Computed values

1. hexagonal AlGaFe4N2 [#187]: PET-OMat-S (machine-learned potential) elastic constant C44 70.28 GPa, Poisson's ratio (Hill) 0.323, polycrystalline P-wave velocity 5.758 km/s, shear sound speed (polycrystalline) 2.945 km/s, Debye temperature Θ_D from the average sound velocity 447.0 K
2. trigonal Zn4Hg3CdS8 [#156]: SevenNet-0 (machine-learned potential) elastic constant C44 15.38 GPa, Poisson's ratio (Hill) 0.352, polycrystalline P-wave velocity 3.865 km/s, shear sound speed (polycrystalline) 1.847 km/s, Debye temperature Θ_D from the average sound velocity 216.3 K
3. trigonal Sc6AsN5 [#157]: SevenNet-l3i5 (machine-learned potential) elastic constant C44 44.07 GPa, Poisson's ratio (Hill) 0.381, polycrystalline P-wave velocity 6.423 km/s, shear sound speed (polycrystalline) 2.817 km/s, Debye temperature Θ_D from the average sound velocity 375.7 K
4. tetragonal Pd5Co3 [#123]: PBEsol elastic constant C44 118.6 GPa, Poisson's ratio (Hill) 0.310, polycrystalline P-wave velocity 5.442 km/s, shear sound speed (polycrystalline) 2.856 km/s, Debye temperature Θ_D from the average sound velocity 402.6 K